According to ωB97X-D3(BJ), gaseous Nb(O)Me3 (name: trimethyloxoniobium) has a Nb-O internuclear distance of 1.685 Å, a Nb–C interatomic distance (central atom to ligand) of 2.149 Å, a C-Nb-C bond angle of 111 °, a smallest C–Nb–O valence angle of 107 ° and a largest C–Nb–O bond angle of 108 °.
At the ωB97X-D3(BJ) level, the reaction of NbCl₅ with HCOOH to form Nb(HCOO)Cl₄ and HCl in the gas phase shows a Nb-O bond length in the first product (bond formed by the reaction) of 2.17 Å, a Mayer bond order of the new Nb-O bond in the first product of 1.12, a Hirshfeld partial charge on the Nb atom of the first product of 0.78 e, a H-Cl bond length in the second product (bond formed by the reaction) of 1.28 Å and a H–Cl Mayer bond order in the second product (new bond) of 0.99.
At the PBE0-D3(BJ) level, gaseous NbO(NH2)3 shows a Nb-O bond distance, center to ligand of 1.689 Å, a Nb-N bond distance, center to ligand of 1.987 Å, an IAO charge on the central Nb of 1.59 e and a Bader charge of the central Nb atom of 2.57 e.
At the ωB97X-D3(BJ) level, gaseous NbO(NH2)2⁺ (singlet, cation of: diamidooxoniobium) shows a Nb-O internuclear distance of 1.659 Å, a Nb–N interatomic distance (central atom to ligand) of 1.926 Å, a N-Nb-N bond angle of 113 ° and a nitrogen–niobium–oxygen angle of 108 °.
According to ωB97X-D3(BJ), gaseous NbOF2 (name: difluorooxoniobium) has a Nb-O internuclear distance of 1.684 Å, a Nb–F interatomic distance (central atom to ligand) of 1.884 Å, a F-Nb-F bond angle of 126 ° and a fluorine–niobium–oxygen angle of 115 °.
At the ωB97X-D3(BJ) level, the gas-phase protolysis NbBr5 + CH3OH → Nb(CH3O)Br4 + HBr shows a Nb-O bond length in the first product (bond formed by the reaction) of 1.82 Å, a Mayer bond order of the new Nb-O bond in the first product of 1.15, a Hirshfeld partial charge on the Nb atom of the first product of 0.68 e, a H-Br bond length in the second product (bond formed by the reaction) of 1.42 Å and a H–Br Mayer bond order in the second product (new bond) of 0.99.
According to ωB97X-D3(BJ), gaseous Nb(OEt)4 (name: tetraethoxoniobium) has a Nb–O interatomic distance (central atom to ligand) of 1.907 Å, a smallest O–Nb–O bond angle of 98 ° and a ∠(O–Nb–O)_max of 133 °.